Calculations on the (130) surface of Zr4GaN2 (Cmcm) (ending in Ga over Zr) with DFT-r2SCAN yield a tensile surface stress averaged over directions of 2.6 N/m.
Calculations on Fe on the Ga site neighboring an interstitial Li atom (Fe_{Ga}–Li_{i}) in beta-Ga2O3 with DFT-HSE06 yield a binding energy (positive if they attract) (Fe_Ga(+1) + Li_i(+1) → Fe_Ga–Li_i(+2)) of -0.29 eV, a binding energy (positive if they attract) (Fe_Ga(0) + Li_i(+1) → Fe_Ga–Li_i(+1)) of 0.03 eV and a binding energy (positive if they attract) (Fe_Ga(-1) + Li_i(+1) → Fe_Ga–Li_i(0)) of 0.71 eV.
Calculations on the monoclinic PdAuF4(001) surface (C2/c, no. 15) (terminated by half a layer of Au, with F beneath) with DFT-r2SCAN yield a surface energy of 0.4 J/m2.
With DFT-r2SCAN, we obtain for a neutral missing Mn atom (v_{Mn}) in tetragonal MnCo4Al5 (P4/mmm, no. 123) (manganese chemical potential at its upper limit) a change of net moment of 1.8 μB.
Calculations on a missing Se atom (v_{Se}) in orthorhombic BaCuScTe2Se (Cmcm, no. 63) (Δμ at the growth limit of lowest defect ΔH_f) with r2SCAN+rVV10 with HSE06 band edges (remark: further charges may be stable) yield a formation energy with Fermi level at valence band top (charge +2) of 1.46 eV, a formation energy with Fermi level at valence band top (charge +1) of 2.39 eV and a formation energy with Fermi level at valence band top (charge 0) of 2.47 eV.
With DFT-HSE06, we obtain for the (001) surface of HgZnS2 (P-4m2) (ending in half a plane of Hg over S, from the bulk band edges) an electron affinity of 4.4 eV.
Calculations on a missing In atom (v_{In}) in luzonite-type In0.25Ga0.75P with r2SCAN with HSE06 band edges (remark: further charges may be stable) yield a zero phonon line (hole capture at charge -3) of 1.15 eV, a relaxation energy (hole capture at charge -3) of 0.16 eV, a mean phonon energy (hole capture at charge -3) of 24 meV, a lower bound on the Huang Rhys factor (hole capture at charge -3) of 6.6, a classical barrier to nonradiative capture (hole capture at charge -3) of 1.56 eV and an emission peak if radiative (hole capture at charge -3) of 0.99 eV.
Calculations on Sr on the Ag site (Sr_{Ag}) in monoclinic Ag2CdSiTeSe3 (Cm, no. 8) with DFT-HSE06 yield a transition level above valence band (+1/0) of 1.19 eV and a transition level below conduction band (+1/0) of 0.02 eV.
With DFT-r2SCAN, we obtain for the tetragonal YTiSi(101) surface (P4/nmm, no. 129) (Si-terminated, with Ti beneath) a moment within spheres of topmost atoms (Ti) of 0.57 μB.
With DFT-HSE06, we obtain for the apatite-type Sr5(PO4)3Cl(10-10) surface (terminated by half a layer of Sr, with O beneath, from the bulk band edges) an ionization energy of 5.9 eV.
Calculations on the double perovskite Ba2LuSbO6(100) surface (O-terminated, with 2 Ba beneath, from the bulk band edges) with DFT-HSE06 yield an electron affinity of -0.4 eV.
With r2SCAN with HSE06 band edges, we obtain for a missing Si atom (v_{Si}) in orthorhombic BaSiN2 (Cmce, no. 64) a transition level above valence band (-3/-4) of 2.25 eV and a transition level below conduction band (-3/-4) of 1.87 eV.
With r2SCAN+rVV10 with HSE06 band edges, we obtain for K on Ba's site in CaAl2Si2-type BaCd2As2 (P-3m1) (in the growth that favours it most) a formation energy with Fermi level in mid gap of -0.32 eV.
Calculations on diffusion of O-site S via O vacancies in α-quartz SiO2 (P3_221, no. 154) (neutral charge state) with DFT-r2SCAN (remark: At the highest saddle the closed shell isn't the lowest electronic state) yield a migration barrier (along [0 0 1]) of 5.04 eV, a top of the highest hop in which the guest moves of 4.12 eV and a upper bound on the migration barrier (in all three dimensions) of 5.31 eV.
With DFT-HSE06, we obtain for AgTiPS5 (P-1) a calculated layer band gap of 1.81 eV.
With DFT-r2SCAN, we obtain for the monoclinic Sc2GeO5(10-1) surface (C2/c, no. 15) (O-terminated, with ScO beneath, from the bulk band edges) an ionization energy of 7.9 eV.
Calculations on a neutral missing Si atom (v_{Si}) in orthorhombic Y2Ir3Si5 (Ibam, no. 72) (8g site at (0, 0.23, 0.25), under Si-rich conditions) with DFT-r2SCAN yield a unrelaxed formation energy of 2.38 eV and a change of net moment of 0.0 μB.
With DFT-r2SCAN, we obtain for the orthorhombic MnTe2(100) surface (Pnnm, no. 58) (Te-terminated, with Mn beneath) a tensile surface stress averaged over directions of 1.0 N/m.
Calculations on the (0001) surface of GaGeO3 (P-31m) (ending in Ge over 3 O) with DFT-r2SCAN yield a tensile surface stress averaged over directions of -0.6 N/m.
Calculations on Si on As's site in Ag3AsSe4 (Pmn21) (in the growth that favours it most) with r2SCAN+rVV10 with HSE06 band edges yield a formation energy with Fermi level in mid gap of 0.29 eV.
Calculations on Pd on the Al site (Pd_{Al}) in AlN with DD-RSH-CAM yield a transition level above valence band (+2/+1) of 0.53 eV, a transition level below conduction band (+2/+1) of 5.94 eV, a transition level above valence band (+1/0) of 1.46 eV, a transition level below conduction band (+1/0) of 5.01 eV, a transition level above valence band (0/-1) of 3.02 eV and a transition level below conduction band (0/-1) of 3.45 eV.
With DFT-r2SCAN, we obtain for the cubic Tm2O3(110) surface (Tm-terminated, with 3 O beneath and, on the other side, TmO2-terminated, with O, 2 Tm, O, TmO2, Tm, 3 O, 2 Tm, 3 O, Tm, TmO2, O, 2 Tm, O, TmO2, Tm and 3 O beneath) a mean surface energy of 1.49 J/m², a filled surface states above valence top of 0.44 eV, an empty surface states below conduction bottom of 0.75 eV and a mean tensile surface stress averaged over directions of 0.3 N/m.
Calculations on S on the O site neighboring a native O interstitial (S_{O}–O_{i}) in m-HfO2 with DFT-r2SCAN (remark: S_O–O_i(+6) has rearranged away from the named sites; S_O–O_i(+6) may not be converged; S_O–O_i(+4) has rearranged away from the named sites) yield a transition level above valence band (+6/+4) of 0.09 eV.
With DFT-r2SCAN, we obtain for the (10-1) surface of HfTiO4 (P2/c) (ending in O over HfTiO2, from the bulk band edges) an electron affinity of 3.2 eV.